Simulation summary

According to hybrid DFT (HSE06), the (110) facet of niobium titanium carbide (Nb<sub>2</sub>Ti<sub>3</sub>C<sub>5</sub>) (C2/m) (8.7 Å film) (remark: doubtful: it includes the strain energy of another functional's geometry) has a surface energy of 3.8 J/m².
At the DFT-PBEsol level, the (001) facet of PuSi (plutonium monosilicide) (Pnma) (8.4 Å film) shows a surface energy of 1.5 J/m².
According to SCAN+rVV10, the (001) facet of iridium platinum boride (IrPt<sub>2</sub>B<sub>2</sub>) (C2/m) (10.8 Å film) (remark: doubtful: it includes the strain energy of another functional's geometry) has a surface energy of 1.9 J/m².
According to GAM, the (11-20) surface of CoPd3 (R-3m) (5.4 Å film) has a surface energy of 1.4 J/m².
According to DFT (r2SCAN), the (010) facet of TiRb<sub>2</sub>Br<sub>4</sub>I<sub>2</sub> (C2/m) (15.0 Å film) has a surface energy of 0.1 J/m².
According to DFT (r2SCAN), the (010) facet of LaAsS (Pnma) (7.9 Å film) has a surface energy of 0.9 J/m².
At the DFT (r2SCAN) level, the (110) facet of niobium nitride (Nb<sub>4</sub>N<sub>5</sub>) (I4/m) (4.8 Å film) shows a surface energy of 2.3 J/m².
According to WC, the (001) facet of PdTeI (P4<sub>2</sub>/mmc) (8.4 Å film) (remark: doubtful: it includes the strain energy of another functional's geometry) has a surface energy of 0.2 J/m².
At the DFT-PBEsol level, the (010) facet of rhodium(III) oxide(II) (5.2 Å film) shows a surface energy of 1.7 J/m².
At the hybrid DFT (HSE06) level, the (1 0 0) surface plane of CaMnNiP₂ (I4̄m2) (5.7 Å slab) (remark: doubtful: it includes the strain energy of another functional's geometry) shows a surface energy of 0.7 J/m².
According to PET-MAD-S 1.6 (machine-learned potential), the (100) facet of intermetallic La<sub>2</sub>Ni<sub>2</sub>In (P4/mbm) (11.3 Å film) has a surface energy of 1.0 J/m².
At the r2SCAN+SOC level, the (11-20) facet of intermetallic BaAgZn<sub>2</sub> (R-3m) (9.0 Å film) shows a surface energy of 0.7 J/m².
At the DFT-PBEsol level, the (001) facet of intermetallic Fe<sub>2</sub>Co<sub>3</sub>Pt<sub>4</sub> (C2/m) (7.5 Å film) shows a surface energy of 2.7 J/m².
At the DFT (LDA) level, the (111) facet of lanthanum indium nitride (La<sub>6</sub>In<sub>2</sub>N) (Fm-3m) (11.6 Å film) (remark: doubtful: it includes the strain energy of another functional's geometry) shows a surface energy of 0.9 J/m².
At the hybrid DFT (HSE06) level, the (11-20) facet of LaLuO<sub>3</sub> (lanthanum lutetium oxide) (P6<sub>3</sub>/mmc) (3.8 Å film) shows a surface energy of 1.0 J/m².
According to DFT-PBEsol, the (10-10) surface of Sc3NiAl5 (P-62m) (17.3 Å film) has a surface energy of 1.6 J/m².